Calculated properties

When a sheet of MoSTe (space group #160) (thickness 1 layer) is calculated with r2SCAN+D3(BJ) (remark: doubtful), the E_vac − E_VBM is 6.04 eV.
When a (112̄0) slab of Al₂NP (space group #160) (slab thickness = 8.6 Å) is calculated with HSE06, the calculated E_gap is 1.43 eV.
We ran HSE06@PBE on a (010) slab of ordered In₀.₆Al₀.₄P₀.₈Sb₀.₂ (space group #8) (slab thickness = 4.1 Å) and found that its electron affinity is 3.61 eV.
We ran r2SCAN on KAu4Ge2 (space group I4/mcm) (remark: doubtful: it includes the strain energy of another functional's geometry) and found that its E_f is -0.08 eV/atom.
We ran PBEsol on YInSi2O7 (space group C2) and found that its bulk modulus K is 147 GPa.
When TaVO₅ (space group #11) is calculated with r2SCAN (remark: doubtful: it includes the strain energy of another functional's geometry), the E_f is -2.72 eV/atom.
When a (100) slab of ordered MgS₀.₈Te₀.₂ (space group #119) (slab thickness = 8.3 Å) is calculated with HSE06, the E_vac − E_VBM is 5.67 eV.
We ran WC on a (112̄0) slab of PtAu (space group #187) (slab thickness = 12.5 Å) and found that its calculated E_gap is 0.00 eV. Measurements on bulk Au0.5Pt0.5 (alloy) find a band gap of 0 eV (metallic, no gap).
We ran PET-MAD-S 1.6 (machine-learned potential) on the point defect Si_Sb in CuPt-ordered InAs₀.₅Sb₀.₅ (1 in every 7 substituted) and found that its substitutional energy is 1.03 eV.
We ran r2SCAN+SOC on a (100) slab of ZrTiN (space group #65) (slab thickness = 6.9 Å) and found that its work function φ is 3.62 eV.
When the point defect B_Be in BeTeO₄ (space group #82) (1 in every 5 substituted) is calculated with r2SCAN, the lattice constant a is 4.874 angstrom, the cell length c is 7.278 angstrom, the mean distance between the dopant and its 4 nearest neighbours is 1.477 angstrom and the ΔV_atom/V_atom is -2.658 %.
We ran rVV10 on the point defect F_O (site 1 of 3) in ordered Ge₀.₂₅Si₀.₇₅O₂ (space group #65) (1 in every 16 substituted) (remark: doubtful: it includes the strain energy of another functional's geometry) and found that its substitutional energy is 2.19 eV.